Computed values

Compound  Symmetry  Functional  Remark  Electronic thermal conductivity LσT at 300 K (Wiedemann–Franz) [W/m-K]  Bulk modulus divided by modulus of rigidity  P-wave velocity VP [km/s]  Transverse sound velocity [km/s]  Debye velocity [km/s]  Debye temperature [K]  Minimum phonon thermal conductivity [W/m-K]
ZrNbB4  P6/mmm  r2SCAN  metallic, and in good metals electrons carry most of the heat  110  1.18  9.41  5.94  6.53  911  2.6
Ir₂HfSi  Cmcm, orthorhombic  r2SCAN  metallic, and in good metals electrons carry most of the heat  13  2.54  4.92  2.50  2.80  336  0.90
Ca3Mg4Ga4  Immm  r2SCAN  metallic, and in good metals electrons carry most of the heat  22  1.69  4.97  2.86  3.17  330  0.72
HfZrW₄  F4̄3m, cubic  r2SCAN  metallic, and in good metals electrons carry most of the heat  66  2.33  4.85  2.53  2.83  320  0.79
Ru2Si  Pnma  r2SCAN  metallic, and in good metals electrons carry most of the heat  19  2.56  6.60  3.34  3.75  475  1.3
Hf3C2O  C2/m  r2SCAN  metallic, and in good metals electrons carry most of the heat  30  1.44  5.87  3.52  3.90  503  1.3
Sc₄As₃Se  Cmmm, orthorhombic  r2SCAN  metallic, and in good metals electrons carry most of the heat  44  1.45  5.98  3.58  3.97  432  0.98
ZrPd₃  Pm3̄m, cubic  r2SCAN  metallic, and in good metals electrons carry most of the heat  45  2.29  5.27  2.77  3.10  366  0.95